{"compound": "ordered Cd₀.₅Zn₀.₅WO₄", "space_group": "P2, monoclinic", "method": "PBE0", "calculated band gap [eV]": 5.02}